Calculated properties

formula	symmetry	experimental value	functional	remark	bulk over shear modulus	longitudinal sound speed [km/s]	transverse sound speed [km/s]	mean sound speed [km/s]	Debye temperature [K]	minimum lattice thermal conductivity [W/(m K)]
BaZn2F6	C2/m	-	r²SCAN	-	2.76	4.31	2.13	2.39	283	0.75
Ba3La4O9	R3	-	r²SCAN	-	3.01	4.82	2.31	2.60	286	0.72
MgInSn4	C2/m	-	r²SCAN	metallic, and in good metals electrons carry most of the heat	5.95	3.05	1.13	1.28	128	0.33
CsNiBr3	P6_3/mmc	-	r2SCAN+U+rVV10	-	1.91	2.66	1.48	1.65	158	0.32
O3-KCrO2	-	-	r2SCAN+U	-	1.59	7.47	4.37	4.84	629	1.7
Ca2GaMoO6	P2_1/c	-	r2SCAN+U	-	2.07	7.67	4.16	4.64	615	1.8
PbPtF6	R-3m	-	r²SCAN	-	3.24	3.50	1.64	1.84	230	0.66
Y6AuZn5	Cmmm	-	r²SCAN	metallic, and in good metals electrons carry most of the heat	1.91	4.28	2.38	2.65	278	0.63
Co3NiAs4	Pm	-	r²SCAN	metallic, and in good metals electrons carry most of the heat	1.98	5.55	3.05	3.40	425	1.1
La2Ru5Si4	Fmmm	-	r²SCAN	metallic, and in good metals electrons carry most of the heat	1.85	5.93	3.32	3.70	423	1.0
Nb4WSe10	R3m	-	r2SCAN+rVV10	metallic, and in good metals electrons carry most of the heat	1.68	3.51	2.02	2.25	238	0.53
Er2Mo3Si4	P2_1/c	-	r²SCAN	metallic, and in good metals electrons carry most of the heat	1.57	6.17	3.62	4.01	470	1.2
normal spinel Mg2TiO4	Fd-3m	longitudinal speed of sound 8.48 km/s (spinel, polycrystal), transverse speed of sound 4.67 km/s (spinel, polycrystal)	r²SCAN	-	1.88	8.87	4.94	5.50	748	2.2
ScTiAl2	P4/mmm	-	r²SCAN	metallic, and in good metals electrons carry most of the heat	1.63	6.93	4.03	4.47	511	1.2
Na5LuMo4O16	I4_1/a	-	r²SCAN	-	2.34	4.61	2.40	2.69	333	0.91
Mn6GeSi	P4/mmm	-	r²SCAN	metallic, and in good metals electrons carry most of the heat	1.50	6.05	3.60	3.98	512	1.4